Simulation summary

SnKSiP2 [C2/m]
functional: a learned potential, on slabs that it relaxed and DFT didn't
mean surface energy of the equilibrium shape, from slabs that a learned potential relaxed and DFT didn't: 0.36 J/m²
share of the equilibrium shape on its main form of face, from slabs that a learned potential relaxed and DFT didn't: 38 %
flatness of the equilibrium shape, from slabs that a learned potential relaxed and DFT didn't: 1.32
elongation of the equilibrium shape, from slabs that a learned potential relaxed and DFT didn't: 1.79
sphericity of the equilibrium shape, from slabs that a learned potential relaxed and DFT didn't: 0.84